First-principles data

With MACE-MPA-0 (machine-learned potential), we obtain for Zn7Se6Te in R3m a lowest optical phonon at the zone centre (negative if imaginary) of 25.22 cm⁻¹.
Calculations on SmAlH6 in R-3m with PET-OMat-S (machine-learned potential) yield a lowest optical phonon at the zone centre (negative if imaginary) of -153.2 cm⁻¹.
With SevenNet-0 (machine-learned potential), we obtain for CdHg3Zn4Se8 in P3m1 a lowest optical phonon at the zone centre (negative if imaginary) of 14.39 cm⁻¹.
Calculations on W2Ta2C3 in C2/m with PBEsol yield a lowest optical phonon at the zone centre (negative if imaginary) of 114.3 cm⁻¹.